Calculated properties

- S2Tl3 (P21): HSE06 with spin-orbit coupling E_g (HSE06+SOC) 1.56 eV, valence-band-edge spin splitting calculated with HSE06 5 meV, HSE06 spin-splitting energy ΔE at the CBM 60 meV, HSE06 VBM valley splitting 0.000 meV, E_g^dir − E_g (HSE06+SOC) 0.11 eV
- Cu2O2Ra(001) (I41/amd): r²SCAN surface energy σ 0.69 J m⁻²
- Ag3In2Rb (Cmcm): r²SCAN volume 26.4 Å3/atom
- FeIr8 (I4/mmm): r²SCAN volume 14.0 Å3/atom
- CdCu2O4 (I41/a): r2SCAN with independent particles and HSE06's gap, at long wavelengths IPA birefringence Δn(0) in the static limit 0.594, zero-frequency IPA refractive index n(0) 2.80
- Si4Y3 (Cmcm): r2SCAN, from the optical spectrum free-carrier plasma energy 3.19 eV
- Ba2In2O5 (Ima2): r²SCAN bulk modulus B 103 GPa
- AlIn3P4 (I-42m): DD-r2SCANH with spin-orbit coupling excess of the smallest direct bandgap over the fundamental bandgap at the DD-r2SCANH level 0.00 eV
- Ca2ClCuO2 (R-3m): optB86b-vdW theoretical electronic band gap 2.89 eV
- AgAlO2 (Pna21): r²SCAN ΔE_f -2.10 eV/atom
- Al4Ca2O11Y2 (Cm): DD-RSH-CAM with spin-orbit coupling theoretical electronic band gap 7.34 eV
- Al10Re2Th (Cmcm): r2SCAN, for the best-conducting or the mean polarisation (remark: above a zero of ε1 at 0.51 eV that is too damped to count) lowest plasmon excitation energy (polarization-averaged or polarized along the best-conducting direction) 17.15 eV